Computed values

We ran DD-PBE0 on HSE06 geometries on Pt on Mg's site in MgO (Fm-3m) (charge 0, spin 1, about Oh symmetry, nucleus: Mg with 6 O at 2.02 to 2.11 Å, 4.25 Å from the atom with the most spin, mean of 6 alike) (remark: the isotropic part lacks core polarization) and found that its isotropic ²⁵Mg hyperfine coupling a is -2.13 MHz and its axial ²⁵Mg hyperfine coupling b (A∥ = a + 2b) is -0.25 MHz.

When Mg_Ga–Mg_Ga in beta-gallium oxide (No. 12) (charge +1, spin 3/2, on the Ga site with 6 O at a mean 2.00 Å and the Ga site with 6 O at a mean 2.00 Å, about C1 symmetry, nucleus: Mg with 6 O at 1.97 to 2.15 Å, part of the defect, 2.15 Å from the atom with the most spin) is calculated with PBEsol on HSE06 geometries (remark: the isotropic part lacks core polarization), the isotropic ²⁵Mg hyperfine coupling a is 1.12 MHz and the axial ²⁵Mg hyperfine coupling b (A∥ = a + 2b) is 0.02 MHz.